According to DFT (PBEsol), a (010) slab of orthorhombic Pt2GeSi (space group Pmc2_1) (6.1 Å film) (remark: doubtful: it includes the strain energy of another functional's geometry) has a γ_surf of 2.0 J m-2.

At the r2SCAN+D3(BJ) level, V(Al)^{0} in monoclinic Hf6Al2CN (space group C2/m) (30-atom cell, from the pure elements) (remark: doubtful: it includes the strain energy of another functional's geometry) shows an E_form of 3.2 eV.

At the DFT (PBEsol) level, monoclinic Hf2TiSi3O12 (space group P2) shows a ρ of 4.021 g/cm³, a ⟨dNN⟩ of 1.689 angstrom, an a-axis length of 5.527 angstrom, a b of 5.716 angstrom, a c-axis length of 9.033 angstrom and a lattice angle β of the conventional cell of 99.73 °.

At the r2SCAN meta-GGA level, a (11-20) slab of rhombohedral PbMgSe2 (space group R-3m) (8.1 Å film) shows a γ_surf of 0.4 J m-2.

According to SevenNet-0 (machine-learned potential), V(Ta)^{0} in B1 tantalum carbide (32-atom cell, C-rich) has an E_form of 1.8 eV.

At the MACE-MPA-0 (machine-learned potential) level, trigonal PbSbAsO6 (space group P312) shows a volume per atom of 14 Å^3/atom.

At the r2SCAN meta-GGA level, Sb(i)^{0} in orthorhombic nickel diantimonide (NiSb2) (space group Pnnm) (24-atom cell) shows a max. displacement of host atoms of 2.299 angstrom.

At the DFT (PBE) level, a (010) slab of chalcostibite-type copper antimony diselenide (6.1 Å film) shows an IP of 5.0 eV. Experimentally, CuSbSe2 (Pnma) has an ionisation energy of 4.88 eV (hydrazine solution-processed film).

According to DFT (PBEsol), a (10-10) slab of hexagonal ScAgGe (space group P-62m) (3.9 Å film) has a D(E) averaged from about 0.2 eV below to about 0.2 eV above EF of 1.077 states/eV per atom.

At the r2SCAN meta-GGA level, a (10-10) slab of hexagonal MgCo2 (space group P6_3/mmc) (12.3 Å film) shows a magnetic moment of 1.1 μB/atom.

According to SevenNet-0 (machine-learned potential), tetragonal Zr2HfNbO8 (space group I-42m) has a volume per atom of 11 Å^3/atom.

According to DFT (PBE), a (001) slab of rutile-type zirconium dioxide (4.8 Å film) has an IP of 4.4 eV.

At the DFT-LDA level, a (10-10) slab of wurtzite gallium arsenide (space group P6_3mc) (7.0 Å film) shows an IP of 5.1 eV. Experimentally, GaAs (F-43m) has an ionisation energy of 5.5 eV (photoemission threshold).

According to PET-OMat-S+D3(BJ) (machine-learned potential), ZrSnN2Cl2 (space group C2/m) has a Hill-averaged shear modulus GH of 16.17 GPa, an E_VRH of 43.66 GPa and a Poisson's ratio from the Hill-averaged bulk and shear moduli of 0.350.

At the DFT (PBEsol) level, orthorhombic Rb3KHg2O4 (space group Amm2) (remark: doubtful) shows a hole effective mass mh* harmonically averaged over directions of 2.189 m_0.

According to DFT (PBEsol), a (11-20) slab of trigonal MgCdZnO3 (space group P3m1) (10.1 Å film) (remark: doubtful: it includes the strain energy of another functional's geometry) has a γ_surf of 0.9 J m-2.

At the DFT-LDA level, Ti(Sb) in trigonal SbAlSe3 (space group P3m1) (25% Ti) (remark: doubtful: the moment doesn't fit the electron count, so bands are partly filled on this k-mesh) shows a calculated widest band gap in the vicinity of the Fermi level of 0.521 eV and a calculated energy gap between occupied and unoccupied states of 0.000 eV.

At the DFT (PBEsol) level, Mg(Ta)^{0} in tetragonal MgTaNbO6 (space group P-42_1m) (36-atom cell) (remark: doubtful: the moment doesn't fit the electron count, so bands are partly filled on this k-mesh) shows a total spin moment per cell of 1.865 Bohr magnetons and a maximum site-projected spin moment of 0.350 Bohr magnetons.

According to DFT (PBEsol), In(Zn) in 2H-zinc selenide (1 in 18) (remark: doubtful) has a total spin moment per cell of 0.258 Bohr magnetons and a maximum site-projected spin moment of 0.066 Bohr magnetons.

According to DFT-LDA, a two-dimensional crystal of PbPTe3 has an IP of 5.5 eV.

According to PET-OMat-S (machine-learned potential), Ga(Sn) (next to 4 S and 2 Se) in orthorhombic Sn2S3Se (space group Ima2) (1 in 8) has a substitution energy E_sub of 0.4 eV.

According to DFT (PBE), a (11-20) slab of rhombohedral MgZnO2 (space group R3m) (8.1 Å film) has an IP of 5.5 eV.

According to DFT (PBE), Mn substituting for Li (site 2 of 2) in Li2ZrTeO6 (space group R3) (1 in 8) has an a-axis length of 5.273 angstrom, a c-axis length of 14.11 angstrom, an average distance from the impurity site to the 3 nearest atoms of 2.054 angstrom and a relative change in volume per atom of 2.530 %.

At the DFT (PBE) level, a (010) slab of monoclinic TiNbAl6 (space group C2/m) (7.7 Å film) shows a γ_surf of 1.9 J m-2.

At the r2SCAN meta-GGA level, orthorhombic IrSbTe (space group Pca2_1) (remark: doubtful: it includes the strain energy of another functional's geometry) shows an enthalpy of formation of -0.5 eV per atom.

According to r2SCAN meta-GGA, Se(Cl) (4-fold site) in hexagonal Rb3Cr2Cl9 (space group P6_3/mmc) (1 in 18) has an a-axis length of 7.061 angstrom, a c-axis length of 17.83 angstrom, an average distance from the impurity site to the 2 nearest atoms of 2.453 angstrom and a relative change in volume per atom of 1.044 %.

According to DFT (PBE), the (001) surface of Ga (space group Cmce) (9.3 Å film) has a γ_surf of 0.6 J m-2. As measured, Ga (Cmce) has a mean surface energy of 0.77 J/m² (293 K).

At the DFT (PBEsol) level, a (001) slab of orthorhombic PtSn4 (space group Ccce) (6.4 Å film) shows a ⟨dNN⟩ of 2.637 angstrom, a separation of the film's two opposite outermost atomic planes of 4.937 angstrom and a shortest interatomic distance d_min of 2.622 angstrom.

According to r2SCAN meta-GGA, a (100) slab of tetragonal Sr2GaSbO6 (space group I4/m) (11.0 Å film) has an electron affinity χ of 4.7 eV.

At the DFT (PBE) level, the (100) surface of CoCu4 (space group C2/m) (14.6 Å film) shows an electron work function of 4.7 eV.

At the DFT (PBE) level, V(N)^{0} (next to 2 In and 4 Sc) in orthorhombic YSc6InN8 (space group Cmmm) (32-atom cell) shows a calculated energy gap between occupied and unoccupied states of 0.000 eV.

At the DFT (PBEsol) level, the (11-20) surface of ZnSiPAs (space group R3m) (3.9 Å film) shows an IP of 4.9 eV.